First-principles data

| Formula | Space group | System | Theory | Remark | Result | observed |
|---|---|---|---|---|---|---|
| ordered In$_{0.75}$Ga$_{0.25}$Te$_{0.5}$Se$_{0.5}$ | P3m1, #156 | - | r2SCAN+rVV10 | - | lowest optical phonon at the zone centre (negative if imaginary) 17.15 cm⁻¹ | - |
| ordered W$_{0.5}$Mo$_{0.5}$ | Cmmm, #65 | +1.6% uniaxial strain along [001] | PBE | - | density of states within about 0.2 eV of the Fermi level 0.554 states/eV per atom; mean Fermi velocity 7.598 10⁵ m/s; uniaxial stress, positive in tension 4.992 GPa | - |
| ordered Cd$_{0.5}$Zn$_{0.5}$Se$_{0.5}$Te$_{0.5}$ | R3m, #160 | - | SevenNet-0 (machine-learned potential) | without LO-TO splitting | top optical phonon 180 cm⁻¹ | - |
| Al$_{3}$NSb$_{2}$ | I-4m2, #119 | on the lattice of Al3NAs2 | PBE | - | mean distance to the nearest neighbour 2.217 Å; mean distance from the Sb site to its 4 nearest neighbours 2.520 Å | - |
| BiSbSe$_{2}$Te | - | sheet | PBEsol | - | electron affinity 4.76 eV | - |
| TiMoN2 | Pmm2 | - | PET-MAD-S 1.6 (machine-learned potential) | - | volume 9.8 Å³ per atom | - |
| RbCuAlN$_{2}$ | P-4m2, #115 | - | PBEsol | - | volume 16.5 Å³ per atom | - |
| ordered Sc$_{0.25}$Ga$_{0.25}$Al$_{0.5}$N | P3m1, #156 | - | PBEsol | - | mean electron mass 0.93 electron masses | - |
| LiOsO$_{3}$ | R-3c, #167 | - | HSE06 | - | theoretical band gap 0.00 eV | - |
| KHfAsCl$_{2}$ | P-6m2, #187 | - | PET-OMat-S (machine-learned potential) | - | bulk modulus 37 GPa | - |
| ordered Ge$_{0.5}$Si$_{2.5}$N$_{4}$ | Pm, #6 | +1.5% biaxial strain in the (001) plane | SCAN | - | theoretical band gap 4.39 eV | - |
| SiGe$_{2}$N$_{4}$ | P2$_{1}$/m, #11 | - | PBEsol | - | mean electron mass 0.33 electron masses | - |
| Ge-IV | - | - | PBEsol | without LO-TO splitting | top optical phonon 251 cm⁻¹ | Ge (diamond type, Fd-3m): highest zone-centre phonon 301 cm⁻¹ (Raman scattering) |
| SnOS | P2$_{1}$3, #198 | - | LDA | - | theoretical smallest direct gap 0.400 eV | - |
| VN | P6$_{3}$mc, #186 | on the lattice of AlN | r2SCAN | - | density of states within about 0.2 eV of the Fermi level 0.790 states/eV per atom; mean Fermi velocity 3.271 10⁵ m/s; elastic constant C11 287.8 GPa; elastic constant C12 218.2 GPa; elastic constant C13 339.3 GPa; elastic constant C33 212.4 GPa | - |
| ordered In$_{0.4}$Ga$_{0.6}$P$_{0.4}$As$_{0.6}$ | Cm, #8 | +0.5% biaxial strain in the (010) plane | PBEsol | - | volume 23.8 Å³ per atom | - |